Calculations on the etch step F2(g) → F (on a further Si) + F (on its neighbour Si and a further Si), with the surface's Si-Si parted (the first reaction of F2 near the Ge-Si back bond of (*Si)2GeF2; once the site has reacted with 1 F2; Ge in place of the reacting Si atom) on dimer-reconstructed Si(100)-(2×1) surface with each dimer atom capped by one F (1.18 nm² cell) with r2SCAN+rVV10 yield a zero-point correction to the adsorption energy before reaction of 0.02 eV and a zero-point correction to the reaction energy (from the separated reactants to the product) of 0.05 eV.